When GaIn₃P₃Sb [R3m, rhombohedral] (uniaxial [11̄00] strain of +1.5%) is calculated with r2SCAN, the lattice constant a is 4.260 Å, the lattice constant c is 41.15 Å, the density is 4.893 g/cm³, the mean distance to the nearest neighbour is 2.520 Å, the shortest distance from Sb to its first shell of neighbours is 2.615 Å and the longest distance from Sb to its first shell of neighbours is 2.831 Å.
When MoTa₅N₆ [Imm2, orthorhombic] is calculated with r2SCAN, the lattice constant a is 5.782 Å, the lattice constant b is 9.000 Å, the lattice constant c is 5.198 Å, the density is 13.32 g/cm³ and the mean distance to the nearest neighbour is 2.071 Å.
We ran r2SCAN on Ni₄PdSc [F4̄3m, cubic] and found that its lattice constant a is 6.706 Å, its density is 8.505 g/cm³, its mean distance to the nearest neighbour is 2.501 Å, its shortest distance from Pd to its first shell of neighbours is 2.779 Å and its longest distance from Pd to its first shell of neighbours is 2.904 Å.
We ran HSE06 on AlIn₄P₄Sb [Imm2, orthorhombic] (uniaxial [010] strain of +0.75%) and found that its lattice constant a is 4.197 Å, its lattice constant b is 4.229 Å, its lattice constant c is 29.58 Å, its density is 4.629 g/cm³, its mean distance to the nearest neighbour is 2.544 Å and its shortest distance from P to its first shell of neighbours is 2.430 Å.